Simulation summary

* aqueous-phase scission of the molybdenum–oxygen bond in MoO₂(OH)-OMoO₂OH (a molecular model for MoO₃) by the HF₂⁻ ion, 1 further explicit water, [etchant] = 1 M, path with the metal binding the incoming group first: ωB97M-V/SMD//B3LYP-D4 (remark: this method missed its lab check; the change with temperature is unreliable; the metal has fewer neighbors than in many solids, so may react far more easily than its film; the metal may hold too few waters; with so few waters the barrier may be far off; ωB97M-V's barriers on metals are below measured ones; forms with a further bridge, which can be much lower, were left out) ΔG‡(80 °C, largest rise from reactants or any earlier minimum) 33.5 kJ/mol, log10(k_Eyring/s⁻¹) per bond at 80 °C with 1 mol/L etchant 7.9
* bare W(110), N atom (bonded to 2 C and Sn; one of 2 alike) of intact adsorbed Sn(NMe2)4, coverage 0.88 per nm²: r²SCAN+rVV10 (remark: at best metastable, as a reacted form is lower) smallest bonded N–C distance 1.44 angstrom, max. N-C bond distance 1.45 angstrom, interatomic distance between bonded N and Sn atoms 2.07 angstrom, height relative to the topmost heavy atom of the surface before adsorption 4.0 angstrom
* rutile TiO₂ (P4₂/mnm), Mn on the Ti site, M_tot = 3 μ_B at q = 0, M_tot = 4 μ_B at q = -1: DD-r²SCAN (remark: depends on the cell's size; the host also self-traps holes; such barriers missed their lab check, and real ones can be far lower) classical h⁺ capture barrier (CCD curve crossing, q_initial = -1) 0.12 eV, hole capture barrier from Marcus theory (initial charge state -1) 0.11 eV
* bare MgO (100) substrate, surface Mg atom (bonded to 5 O, and to N of the adsorbate; 0.2 Å above the adsorbate-free surface's top heavy atom; one of 3 alike) beside intact adsorbed Sn(NMe2)4, adsorbed at a surface density of 0.71 × 10¹⁴ per cm²: HSE06 ΔSCF on r²SCAN+rVV10 geometries (remark: its lab check passed, but had no case like this) Mg 2p3/2 core-level shift with respect to the substrate line 0.42 eV
* h-BN (P6₃/mmc), Be-Si pair (Be_B–Si_B), at the measured lattice, charge +1, spin 1/2, about C1 symmetry, nucleus: B with 3 N at 1.43 to 1.45 Å, 1.45 Å from the atom with the most spin: r²SCAN on HSE06 geometries ¹¹B quadrupolar coupling constant CQ 3.75 MHz, local spin population from Voronoi analysis -0.015 electrons
* bilayer of GaSe-type Ga2SSe (Se-Ga-Ga-S from the bottom) on GaS in AbbA CbbC stacking, stacking order: bottom → top, anions: uppercase, in-plane lattices: strained to match: rev-vdW-DF2 (remark: not checked against measurements) valence band edge Ev relative to the vacuum above the top surface -6.179 eV, CB edge position vs. top vacuum level -4.457 eV
* InMe3 adsorbed on GaN(0001), with three F for every four top Ga atoms, coverage 0.95 per nm², reacted: split into InC2H6 (on F and Ga) and CH3 (on Ga), 1 In-C bond opened: ωB97M-V//r²SCAN+rVV10 (remark: not checked against measurements; the slab has an unscreened polarization field) E_ads for reactive adsorption from the gas phase (negative if exothermic) -3.66 eV
* Cu (Fm3̄m), ordered substitutional alloy with Al occupying 1/16 of the Cu sites, charge-neutral Cu₁₅Al supercell (Im-3m) under uniaxial tensile stress along [110]: r2SCAN meta-GGA true stress in tension at 8.1% strain 4.81 GPa, true stress in tension at 8.8% strain 4.66 GPa, true stress in tension at 10% strain 3.85 GPa
* originally adsorbate-free Si(100) with buckled dimer rows in p(2×2) order, with 6.8 I nm⁻² added by adsorption, removal of one surface atom as SiI2(g), 1.18 nm² surface cell: r²SCAN+rVV10 (remark: not checked against measurements; an upper bound) ΔE_removal at the most favorable site found, with any ligands drawn from the surface 5.27 eV
* non-crystalline Ga-Zn oxide of metal composition Ga:Zn = 1:1, O atom (bonded to 1 Ga and 2 Zn; 3.22 Å from the defect) at an O vacancy holding one H (charge -1; as H on metal; the missing O was bonded to 1 Ga and 3 Zn; nearest metals Zn at 1.7 Å, Zn at 1.9 Å, Ga at 2.2 Å, Zn at 2.6 Å and Ga at 3.2 Å): r2SCAN meta-GGA (remark: such values missed their lab check; a learned potential made the glass; metals trap two of the electrons) ¹⁷O quadrupolar coupling constant C_Q 5.23 MHz, quadrupolar asymmetry parameter ηQ 0.66
* beta-Ga2O3 (C2/m), Hg on Ga's site, charge +1, spin 1, on the Ga site with 6 O at a mean 2.00 Å, about Cs symmetry, nucleus: Ga with 6 O at 1.92 to 2.08 Å, 3.14 Å from the atom with the most spin, mean of 2 alike: DD-PBE0 on HSE06 geometries (remark: the isotropic part lacks core polarization) gallium-69 contact hyperfine constant -25.1 MHz, axial hyperfine coupling constant b of ⁶⁹Ga (with A∥ = a + 2b) 0.29 MHz
* non-crystalline In-Ga oxide of metal composition In:Ga = 1:5, In atom (with a share of the trapped electrons; neighbours O at 2.10, 2.14 and 2.34 Å; H at 2.43 Å; nearest metal Ga at 2.48 Å; 1.84 Å from the defect) at an O vacancy holding one H (charge -1; as H on metal; the missing O was bonded to 1 In and 2 Ga; nearest metals In at 1.8 Å, Ga at 2.0 Å, Ga at 2.2 Å, Ga at 3.3 Å and Ga at 3.5 Å): r2SCAN meta-GGA (remark: not checked against measurements; a learned potential made the glass; metals trap two of the electrons, and in HSE06 such forms are almost never as stable as charge +1; without the cell's charged background, about 0.2 eV higher per unit of positive charge; with the core hole its sign may differ) In 1s binding energy shift in the initial-state approximation, relative to the In mean in the pristine film 0.41 eV, In 1s binding energy shift in the initial-state approximation, relative to the same atom without the defect 0.18 eV
* the reaction Al(Me-amd)I* → AlI* + Me-amd* on Al-terminated Ni2Al3(10-11), Me-amd: N,N'-dimethylacetamidinate: rev-vdW-DF2 (remark: this method puts whole depositions too far uphill) ΔEr (each adsorbed species calculated separately) 0.05 eV
* surface step AlH(CH₃)₂(ads) → AlH(CH₃)(ads) + CH₃(ads) on Al/Sc-terminated Al₃Sc(111) with a preadsorbed Br coverage of 8.6 nm⁻², surface cell area 1.16 nm²: harmonic transition-state theory on rev-vdW-DF2 (remark: this method missed its lab check on clean surfaces' barriers; no saddle, and the path may rise further) base-10 logarithm of the forward reaction rate constant in s⁻¹ at 200 °C -3.4, base-10 logarithm of the forward reaction rate constant in s⁻¹ at 300 °C -0.2, base-10 logarithm of the forward reaction rate constant in s⁻¹ at 400 °C 2.1, base-10 logarithm of the reaction probability per incident gas molecule at 300 °C, if not blocked by the layer -11.5
* breakdown of SiClN(CH₃)₂ already adsorbed on Si/Ti-terminated Ti₅Si₃(0001) into N(CH₃)₂* and SiCl*: optB88-vdW//rev-vdW-DF2 (remark: the same calculation in rev-vdW-DF2 missed its lab check; the program warned about an electronic state) ETS − EIS, with the adsorbed reactant as initial state 1.23 eV
* otherwise H-covered Si(001)-2×1, with its top layer of Ge, reaction Ga(C2H5)2* → GaH(C2H5)* + C2H4(g) (β-hydride elimination; the group's β H atom goes to the Ga atom that bore the alkyl) at the two atoms of one dimer (Ge-Ga(C2H5)2 and Ge-H), 2.36 nm² cell: transition-state theory on RPBE//r²SCAN+rVV10 (remark: not checked against measurements) decadic logarithm of the unimolecular rate constant in s⁻¹ for barrier crossing at 400 °C 2.8, decadic logarithm of the unimolecular rate constant in s⁻¹ for barrier crossing at 600 °C 5.0, decadic logarithm of the unimolecular rate constant in s⁻¹ for barrier crossing at 800 °C 6.4, decadic logarithm of the unimolecular rate constant in s⁻¹ for barrier crossing at 1000 °C 7.3